Simulation summary

cubic RbPaO3(001) surface (Pm-3m)
functional: r2SCAN+rVV10
surface formation energy: 1.06 J m-2

hexagonal Ru2ZnSn(11-20) surface (P63/mmc)
functional: r2SCAN+rVV10
surface formation energy: 1.72 J m-2

orthorhombic TlNbB2O6(100) surface (Pna21)
functional: DFT (r2SCAN)
surface formation energy: 0.27 J m-2

monoclinic Zn12As7Te2(100) surface (C2/m)
functional: DFT (PBEsol)
remark: perhaps lowered by a distortion
surface formation energy: 0.46 J m-2